* cubic La2O3 [Ia-3], interstitial W: DD-RSH-CAM (remark: a lower state may be missing; a charge may not be stable; this method missed its lab check on levels) emission width at 300 K (hole capture at charge +4) 0.75 eV
* rutile magnesium fluoride, Ni_i: HSE06 (remark: a lower state may be missing; this method missed its lab check on levels) emission width at 300 K (hole capture at charge +1) 0.92 eV
* cubic ordered Mg0.125Zn0.875Se [F-43m], Ag_Zn, alloy with ordered site occupancy, 4b crystallographic site with 4 adjacent selenium atoms, 2.47 Å away on average: DD-RSH-CAM (remark: this method missed its lab check on levels) emission width at 300 K (electron capture at charge 0) 0.24 eV
* LiNbO3-type lithium tantalate, Ag_Li: HSE06 (remark: a charge may not be stable) emission width at 300 K (electron capture at charge +1) 0.76 eV
* YAG (yttrium aluminum garnet) [Ia-3d], Re_Al, substitutional site 16a, coordination number 6 with O ligands, mean bond length at the site 1.92 Å: DD-RSH-CAM emission width at 300 K (electron capture at charge +2) 0.83 eV
* cubic ordered AlSb0.125As0.875 [F-43m], Nb_Al, ordered alloy, 16e site, CN = 4 (As), mean bond 2.48 Å: DD-RSH-CAM emission width at 300 K (electron capture at charge +1) 0.22 eV
* monoclinic Al7BN8 [Cm], Ir_B, ordered alloy: DD-RSH-CAM emission width at 300 K (hole capture at charge -1) 0.65 eV
* cubic BAs [F-43m], Li on B's site: HSE06 emission width at 300 K (electron capture at charge -1) 0.28 eV
* paratellurite (tellurium dioxide), Pd_i: DD-RSH-CAM (remark: a lower state may be missing; this method missed its lab check on levels) emission width at 300 K (hole capture at charge 0) 0.72 eV
* tetragonal ordered In0.5Al0.5P [P-4m2], As_Al: HSE06 emission width at 300 K (electron capture at charge +1) 0.27 eV
* InAl3P4 [P-43m], Cu on In's site, an ordered alloy: HSE06 (remark: this method missed its lab check on levels) emission width at 300 K (hole capture at charge -2) 0.26 eV
* α-quartz germania, Mg_Ge: DD-RSH-CAM emission width at 300 K (electron capture at charge 0) 0.81 eV
* triclinic ordered GeSe0.25S0.75 [P-1], Si_Se, ordered alloy: DD-RSH-CAM (remark: not converged with the cell's size; a charge may not be stable) emission width at 300 K (electron capture at charge -1) 0.27 eV
* 2H-molybdenum diselenide, Bi_Se: HSE06 (remark: not checked against measurements) emission width at 300 K (electron capture at charge 0) 0.16 eV
* ferroelectric LN, Re_Nb: DD-RSH-CAM emission width at 300 K (hole capture at charge +1) 0.77 eV
* monoclinic ordered Sc0.125Al0.875N [Cm], Pb_Sc, ordered alloy: DD-RSH-CAM (remark: a charge may not be stable; this method missed its lab check on levels) emission width at 300 K (hole capture at charge 0) 0.66 eV
* wurtzite beryllia [P6_3mc], Pt_i: DD-RSH-CAM (remark: a lower state may be missing; this method missed its lab check on levels) emission width at 300 K (electron capture at charge +1) 0.86 eV
* GaAl3P4 [P-43m], Ta on Al's site, an ordered alloy: HSE06 emission width at 300 K (hole capture at charge 0) 0.22 eV
* B3 aluminium phosphide, Ca_Al: HSE06 (remark: not checked against measurements) emission width at 300 K (electron capture at charge 0) 0.34 eV
* Aurivillius-phase SBT [Cmc2_1], Ce_Sr: DD-RSH-CAM (remark: not checked against measurements) emission width at 300 K (electron capture at charge +2) 0.75 eV
* orthorhombic ordered Mg0.5Zn0.5O [Pmc2_1], Re_Mg, ordered alloy: DD-RSH-CAM emission width at 300 K (hole capture at charge +2) 0.71 eV
* MgZnSe2 [P-4m2], Pt on Mg's site, an ordered alloy: HSE06 emission width at 300 K (hole capture at charge -1) 0.50 eV
* Si2CN4 [Aea2], Zn on C's site: DD-RSH-CAM emission width at 300 K (hole capture at charge -2) 0.72 eV
* cubic ordered In0.25Al0.75As [P-43m], Pt_Al, ordered alloy: HSE06 emission width at 300 K (electron capture at charge 0) 0.23 eV
* cubic ordered AlSb0.75As0.25 [P-43m], Sn_Sb, ordered alloy: DD-RSH-CAM (remark: not converged with the cell's size; this method missed its lab check on levels) emission width at 300 K (electron capture at charge 0) 0.23 eV
* monoclinic ordered Ga0.125Al0.875N [Cm], Mn_Al, alloy with ordered site occupancy, 4b crystallographic site with 4 adjacent nitrogen atoms, 1.89 Å away on average: HSE06 (remark: this method missed its lab check on levels) emission width at 300 K (electron capture at charge 0) 0.66 eV
* zincblende cadmium telluride [F-43m], Bi_Te: DD-RSH-CAM (remark: this method missed its lab check on levels) emission width at 300 K (electron capture at charge 0) 0.32 eV
* cubic boron nitride, Br_N: DD-RSH-CAM emission width at 300 K (hole capture at charge +1) 0.83 eV
* 1T-hafnium disulphide [P-3m1], Co_Hf: DD-RSH-CAM (remark: a charge may not be stable; this method missed its lab check on levels) emission width at 300 K (electron capture at charge -1) 0.33 eV
* cubic ordered Mg0.25Zn0.75Se [P-43m], Sc_Zn, ordered alloy: DD-RSH-CAM (remark: this method missed its lab check on levels) emission width at 300 K (hole capture at charge 0) 0.33 eV
* tetragonal zirconium orthosilicate [I4_1/amd], Ag_Si: HSE06 emission width at 300 K (electron capture at charge -1) 0.67 eV
* cubic SrTiO3 [Pm-3m], Re on Sr's site: HSE06 (remark: an unsure finite-size correction) emission width at 300 K (electron capture at charge +5) 0.68 eV